Calculated properties

formula & symmetry & system & theory & remark & vacuum work function [eV] \\
\hline
(100) Zr4CoPt surface & I422, tetragonal & 13.0 Å thick layer & DFT-HSE06 & - & 2.83 \\
(010) Ba2In2Bi2P surface & C2/m, monoclinic & 4.3 Å thick layer & DFT-PBEsol & - & 3.37 \\
(0001) La2Pd6P surface & R-3m, rhombohedral & 22.6 Å thick layer & DFT-HSE06 & - & 4.14 \\
CdSn2O2Br2 & - & nitrogen atom occupying an oxygen lattice site in a sheet, 25% N-doped & TASK & doubtful & 5.83 \\